First-principles data

Compound, Space group, System, Theory, Remark, Density of states within about 0.2 eV of the Fermi level [states/eV per atom], Spin polarisation near the Fermi level [%], Largest spin moment on one atom [μB]
MnTe4Ti, P-3m1, at p = 1.5 GPa, rev-vdW-DF2, -, 0.630, -20.75, 2.861
Al2Fe3Sn, P4/mmm, same cell size and shape as Fe3GaAl2, DFT-r2SCAN, doubtful: it relaxed to a cell whose proportions differ from the given one's by over 8%, 0.693, -44.76, 2.049